{"formula": "HfSSe", "sg": "P2₁/m, no. 11", "case": "2D sheet, number of layers: 1", "xc": "HSEsol", "E_vac − E_VBM [eV]": 6.37}
{"formula": "Ge₂HfTiO₆(112̄0) slab", "sg": "R3m, no. 160", "case": "5.6 Å thick layer", "xc": "r²SCAN", "E_vac − E_VBM [eV]": 6.22}
{"formula": "CsRhSe₂(112̄0) slab", "sg": "P3̄m1, no. 164", "case": "7.7 Å thick layer", "xc": "HSE", "E_vac − E_VBM [eV]": 3.60}
{"formula": "In2Al3N5", "sg": "C2", "case": "(100) surface, 7.3 Å film", "xc": "GGA-PBEsol", "E_vac − E_VBM [eV]": 4.13}